Q: What does r2SCAN on HSE06 geometries give for substitutional Cr on the Ga site (Cr_{Ga}) in InGaZnO₄ (IGZO) in P2/m (Ga and Zn ordered in rows, charge 0, spin 3/2, about Cs symmetry, nucleus: Cr with 5 O at 1.90 to 2.04 Å, part of the defect and with the most spin) (remark: transition-metal guests' couplings missed their lab check; the orbital term is left out, and may be large; in a test radical the isotropic part was over 25% off the all-electron value)?
A: The isotropic ⁵³Cr hyperfine coupling a is 26.1 MHz and the axial ⁵³Cr hyperfine coupling b (A∥ = a + 2b) is 1.66 MHz.

Task: estimate the HSE06 result for Cr on Si's site in 4H-SiC in P63mc (4H polytype, charge 0, spin 1, on the quasi-cubic site of Si, about C3v symmetry, nucleus: Cr with 4 C at 1.94 to 1.97 Å, part of the defect and with the most spin) (remark: transition-metal guests' couplings missed their lab check; the orbital term is left out, and may be large).
Answer: isotropic ⁵³Cr hyperfine coupling a 16.4 MHz and axial ⁵³Cr hyperfine coupling b (A∥ = a + 2b) -1.25 MHz

Q: What does DD-PBE0 on HSE06 geometries give for substitutional Cr on the Ga site (Cr_{Ga}) in beta-gallium oxide (charge 0, spin 3/2, on the Ga site with 6 O at a mean 2.00 Å, about Cs symmetry, nucleus: Cr with 6 O at 1.96 to 2.04 Å, part of the defect and with the most spin) (remark: transition-metal guests' couplings missed their lab check; the orbital term is left out, and may be large)?
A: The isotropic ⁵³Cr hyperfine coupling a is 30.7 MHz and the axial ⁵³Cr hyperfine coupling b (A∥ = a + 2b) is -0.86 MHz.

Q: What does PBEsol on HSE06 geometries give for Cr on Zn's site in wurtzite ZnO in P63mc (charge +2, spin 1, about C3v symmetry, nucleus: Cr with 4 O at 1.78 to 1.79 Å, part of the defect and with the most spin) (remark: transition-metal guests' couplings missed their lab check; the orbital term is left out, and may be large)?
A: The isotropic ⁵³Cr hyperfine coupling a is 22.9 MHz and the axial ⁵³Cr hyperfine coupling b (A∥ = a + 2b) is -1.49 MHz.

Q: What does HSE06 give for Cr on Si's site in beta-Si3N4 in P63/m (charge 0, spin 1, about Cs symmetry, nucleus: Cr with 4 N at 1.79 to 1.84 Å, part of the defect and with the most spin) (remark: transition-metal guests' couplings missed their lab check; the orbital term is left out, and may be large)?
A: The isotropic ⁵³Cr hyperfine coupling a is 20.4 MHz and the axial ⁵³Cr hyperfine coupling b (A∥ = a + 2b) is 4.95 MHz.

Task: estimate the DD-PBE0 on HSE06 geometries result for the Al-Cr pair (Al_{Si}–Crᵢ) in Si (silicon) (charge 0, spin 5/2, about C3v symmetry, nucleus: Cr with 9 Si at 2.50 to 2.77 Å and 1 Al at 2.51 Å, part of the defect and with the most spin) (remark: transition-metal guests' couplings missed their lab check; the orbital term is left out, and may be large).
Answer: isotropic ⁵³Cr hyperfine coupling a 15.0 MHz and axial ⁵³Cr hyperfine coupling b (A∥ = a + 2b) 0.05 MHz

Q: What does r2SCAN on HSE06 geometries give for substitutional Cr on the Hf site (Cr_{Hf}) in monoclinic hafnium oxide in P2₁/c (charge -2, spin 2, about C1 symmetry, nucleus: Cr with 4 O at 1.98 to 2.13 Å, part of the defect and with the most spin) (remark: transition-metal guests' couplings missed their lab check; the orbital term is left out, and may be large; in a test radical the isotropic part was over 25% off the all-electron value)?
A: The isotropic ⁵³Cr hyperfine coupling a is 11.0 MHz and the axial ⁵³Cr hyperfine coupling b (A∥ = a + 2b) is -4.92 MHz.

Task: estimate the r2SCAN on HSE06 geometries result for substitutional Cr on the Ga site (Cr_{Ga}) in GaN (gallium nitride) (charge 0, spin 3/2, about C1 symmetry, nucleus: Cr with 4 N at 1.95 to 1.99 Å, part of the defect and with the most spin) (remark: transition-metal guests' couplings missed their lab check; the orbital term is left out, and may be large; in a test radical the isotropic part was over 25% off the all-electron value).
Answer: isotropic ⁵³Cr hyperfine coupling a 17.0 MHz and axial ⁵³Cr hyperfine coupling b (A∥ = a + 2b) 4.14 MHz